First-principles data

Compound; Symmetry; System; Functional; Remark; Result
diamond cubic Si; Fd-3m; substitutional S dopant paired with a substitutional C dopant, charge +1, spin 1/2, about C3v symmetry; PBEsol on HSE06 geometries; sensitive to the k-mesh; "combined contribution of all carbon atoms to the net spin magnetisation 0.19 electrons; combined contribution of all sulfur atoms to the net spin magnetisation 0.01 electrons; combined contribution of all silicon atoms to the net spin magnetisation 0.80 electrons"
bare W(110) slab; -; "reaction HfCl4 → HfCl3* + Cl* at a full inhibitor layer of benzenethiol (bound by PhSH → C6H5* + S* + ½ H2; 2.0 per nm²), 1.48 nm² cell, gas at 10 Pa"; transition-state theory on rev-vdW-DF2//r2SCAN+rVV10; "not checked against measurements; with estimated vibrations"; "Arrhenius activation energy at 250 °C, relative to the adsorbed state 0.22 eV; log10 of the rate constant from the adsorbed state in s⁻¹ at 250 °C 11.0; lg(k_rev/s⁻¹), T = 250 °C 11.8; log10(r_fwd / s⁻¹) per site at 250 °C, reverse reaction neglected 4.1"
alpha-quartz SiO₂; -; Pt replacing Si, charge +1, spin 1/2, about C2 symmetry, nucleus: Si with 4 O at 1.59 to 1.68 Å, 3.13 Å from the atom with the most spin, mean of 2 alike; PBEsol on HSE06 geometries; "the ground state is unsure; the isotropic part lacks core polarization"; "isotropic hyperfine interaction with the ²⁹Si nucleus 1.19 MHz; A_dip(²⁹Si) (A∥ = A_iso + 2A_dip) -0.41 MHz"
the reaction CNC(CH3)NC* → CH3CNC* + CN* on Ru(0001); -; -; harmonic transition-state theory on r2SCAN+rVV10//rev-vdW-DF2; the same calculation in rev-vdW-DF2 missed its lab check on barriers; "decadic logarithm of the forward rate coefficient in s⁻¹ at 200 °C -0.6; decadic logarithm of the forward rate coefficient in s⁻¹ at 300 °C 1.7; decadic logarithm of the forward rate coefficient in s⁻¹ at 400 °C 3.3; log10 kb (s⁻¹ per site, unit coverages) at 300 °C 2.9"
adatom of aluminum on the Al–Hf-terminated (001) facet of HfAl in the CrB structure; -; ideal cut; RPBE + transition-state theory with r2SCAN vibrations; "the same calculation in r2SCAN missed its lab check on pure metals' adatoms; uses lower magnetic states in which it wasn't relaxed; this ideal face wouldn't be stable in equilibrium"; log10 of the defect diffusivity perpendicular to [100] in cm²/s at 300 °C -14.3
Ge; Fd-3m; ordered alloy with Mg on 1 of 16 Ge sites, neutral Ge15Mg cell of symmetry F-43m, in shear on (111) along [11-2], other stresses relaxed; DFT (r2SCAN); -; "bond length d of the most stretched Ge–Ge pair at a shear strain of 0% 2.450 Å; bond length d of the most stretched Ge–Ge pair at a shear strain of 1.4% 2.456 Å; bond length d of the most stretched Ge–Ge pair at a shear strain of 3.5% 2.462 Å; bond length d of the most stretched Ge–Ge pair at a shear strain of 7% 2.473 Å; bond length d of the most stretched Ge–Ge pair at a shear strain of 10.5% 2.485 Å; bond length d of the most stretched Ge–Ge pair at a shear strain of 14% 2.499 Å"
amorphous InGaZnO4 (cooled at 3 K/ps); -; "O atom (bonded to 1 In and 3 Zn; to 1 In and 2 Zn without the defect; 2.57 Å from the defect) at interstitial H (charge -1; as H on metal; nearest metals In at 1.8 Å, Ga at 2.7 Å, Zn at 2.9 Å, Ga at 2.9 Å and In at 2.9 Å)"; DFT (r2SCAN); "such values missed their lab check; a learned potential made the glass; usually not the lowest form at this charge; includes a lasting rearrangement of the glass"; "¹⁷O quadrupole coupling constant (C_Q) -1.71 MHz; quadrupole asymmetry parameter η 0.78"
aqueous cleavage of the Si-N bond of Si(NH2)2F-NHSiH3 (a cluster model of silicon nitride) by H2O2 (keeping its O-O bond); -; 3 further explicit waters, etchant at 1 mol/L, associative path; ωB97M-V/SMD//B3LYP-D4; this method missed its lab check; "electronic energy of the seventh transition state relative to the separated reactants (H transfer) -69.3 kJ/mol; electronic energy of the seventh intermediate relative to the separated reactants (adduct) -91.1 kJ/mol; electronic energy of the eighth transition state relative to the separated reactants (Si-N breaks) -59.9 kJ/mol; product complex (PC) electronic energy relative to infinitely separated reactants -100.9 kJ/mol"
hafnon (HfSiO₄); -; O vacancy, charge -3, spin 1/2, about Cs symmetry, nucleus: Hf with 8 O at 2.09 to 2.38 Å, 5.79 Å from the atom with the most spin; r2SCAN on HSE06 geometries; "hardly checked against measurements for such a metal; the state is in doubt; the orbital term is left out, and may be large; the isotropic part lacks core polarization"; "A_iso(¹⁷⁷Hf) -7.47 MHz; axial part (A∥ − A_iso)/2 of the ¹⁷⁷Hf hyperfine tensor -0.41 MHz"
Pca2₁ ZrO₂; -; clamped to the polar phase's (001) plane at -1% biaxial strain, in its own lowest orientation; DFT (r2SCAN); not checked against measurements; total energy relative to the ferroelectric orthorhombic (Pca2_1) film 0.0 meV per formula unit
V_O in a monoclinic-ZrO₂(010) stack between TiN(001) electrodes; -; 4.6 Å from the electrode's outer plane at interface 1, in the monoclinic ZrO2, at a site bonded to 3 Zr, 9.2×10¹³ per cm²; hybrid DFT (HSE06); "one site in one model; includes another atom's leaving its site; not checked against measurements"; "E_form (EF = electrode Fermi level, μ referenced to molecular O₂) 5.44 eV; scavenging energy to move this site's O into the electrode (negative if favourable) (on an inner site of the electrode's N in its middle plane, which is pushed towards the interface or into it) 7.03 eV; energy to transfer this site's O onto an already vacant N site of the electrode (negative if energetically favourable) 1.46 eV; ΔE for O transfer from this site to the nearest interface (negative = exothermic) 0.10 eV"
amorphous GeS2; -; reaction Ge-S + H2O → Ge-OH + H-S of one molecule with one Ge-S bond, at one 2.15 Å bond picked for a low transition state, with the attacked Ge bonded to 3 S, and the leaving S to 2 Ge at an angle of 105° to the bond; r2SCAN+rVV10; a learned potential made the glass; change in zero-point energy on forming the prereaction complex from the gas-phase molecule and the empty glass 0.06 eV